cubic GaAs, As-B pair (As_Ga–B_Ga), charge +1, spin 1/2, about Cs symmetry, nucleus: As with 4 As at 2.49 to 2.65 Å, part of the defect, 2.65 Å from the atom with the most spin
functional: DD-PBE0 on HSE06 geometries
quadrupole coupling constant e²qQ/h of ⁷⁵As: -15.8 MHz
Voronoi spin population of the atom: 0.075 electrons

hexagonal GaN, As-F pair (As_N–F_i), charge 0, spin 1/2, about Cs symmetry, nucleus: As with 1 F at 2.15 Å and 4 Ga at 2.30 to 2.40 Å, part of the defect and with the most spin
functional: DD-PBE0 on HSE06 geometries
remark: this charge is never the stable one
quadrupole coupling constant e²qQ/h of ⁷⁵As: 248 MHz
Voronoi spin population of the atom: 0.372 electrons

4H-SiC, As-Cl pair (As_Si–Cl_C), 4H polytype, charge +1, spin 1/2, on the hexagonal site of C and the hexagonal site of Si, about Cs symmetry, nucleus: As with 3 C at 1.91 Å and 3 Si at 2.51 Å, part of the defect, 4.23 Å from the atom with the most spin
functional: hybrid DFT (HSE06)
quadrupole coupling constant e²qQ/h of ⁷⁵As: -211 MHz
η: 0.04
Voronoi spin population of the atom: 0.001 electrons